We ran harmonic transition-state theory on rev-vdW-DF2 on the reaction CHCHCHCHCHC* + O* → CCHCHCHCHC* + OH* on Rh(111) (remark: this method missed its lab check on barriers) and found that its log10 of the forward rate constant in s⁻¹ (200 °C, per site at unit coverages) is 0.3, its log10 of the forward rate constant in s⁻¹ (300 °C, per site at unit coverages) is 2.6, its log10 of the forward rate constant in s⁻¹ (400 °C, per site at unit coverages) is 4.2 and its log10 of the backward rate constant in s⁻¹ (300 °C, per site at unit coverages) is 3.0.
When CH3OH* → CH3O* + H* on Mo(321) is calculated with harmonic transition-state theory on optB88-vdW//rev-vdW-DF2 (remark: the same calculation in rev-vdW-DF2 missed its lab check on barriers), the log10 of the forward rate constant in s⁻¹ (200 °C) is 11.5, the log10 of the forward rate constant in s⁻¹ (300 °C) is 11.8, the log10 of the forward rate constant in s⁻¹ (400 °C) is 12.0, the log10 of the backward rate constant in s⁻¹ (300 °C, per site at unit coverages) is -4.6 and the log10 of the reaction probability per collision from the gas (300 °C) is 0.0.